Computed values

Calculations on CB electrons in Mg2Te3O8 [No. 15] with HSE06 with spin–orbit coupling yield a maximum PF/τ at 300 K of 17 ×10¹⁰ W/(m K² s), a maximum PF/τ at 600 K of 27 ×10¹⁰ W/(m K² s) and a maximum PF/τ at 900 K of 30 ×10¹⁰ W/(m K² s).
With DFT-HSE06, we obtain for Na6MnTe4 [P63mc] an electronic contribution to the dielectric constant of 4.50, a refractive index of 2.12, a birefringence Δn of 0.043, a R (below Eg) of 0.129 and an optical polarizability of 42.4 Å³ per formula unit.
With DFT-HSE06, we obtain for CB electrons in Tb2SnS5 [No. 55] a peak τ-scaled power factor σS²/τ at 300 K under the constraint abs(S) ≥ 100 μV K⁻¹ of 2.3 ×10¹⁰ W/(m K² s), a peak τ-scaled power factor σS²/τ at 600 K under the constraint abs(S) ≥ 100 μV K⁻¹ of 9.6 ×10¹⁰ W/(m K² s) and a peak τ-scaled power factor σS²/τ at 900 K under the constraint abs(S) ≥ 100 μV K⁻¹ of 22 ×10¹⁰ W/(m K² s).
With DFT-r2SCAN, we obtain for Ti2Ru3Sb2 [No. 160] (T = 600 K) a frequency at 50% cumulative lattice thermal conductivity of 78 cm⁻¹ and a frequency at 90% cumulative lattice thermal conductivity of 170 cm⁻¹.
With DFT-r2SCAN, we obtain for Zr5Al2C3 [No. 166] a ρ(300 K) of 30 μΩ-cm.
Calculations on CsK(ClO4)2 [No. 166] with DFT-HSE06 yield an electronic contribution to the dielectric constant of 2.15, a refractive index of 1.47, a birefringence Δn of 0.006, a R (below Eg) of 0.036 and an optical polarizability of 13.6 Å³ per formula unit.
With HSE06 with spin–orbit coupling, we obtain for holes in InAl2As3 [Cc] a Seebeck coefficient α for a doping density of 1e+18/cm³ at 300 K of 483 uV/K, a Seebeck coefficient α for a doping density of 1e+19/cm³ at 300 K of 289 uV/K, a Seebeck coefficient α for a doping density of 1e+20/cm³ at 300 K of 120 uV/K and a Seebeck coefficient α for a doping density of 1e+21/cm³ at 300 K of 46 uV/K.
Calculations on alpha-FeSO4 [Cmcm] (at 300 K) with r2SCAN+U yield a median MFP of heat-carrying phonons of 15 nm, a median vg of heat-carrying phonons of 2.9 km/s and a median relaxation time τ of the heat carriers of 5.0 ps.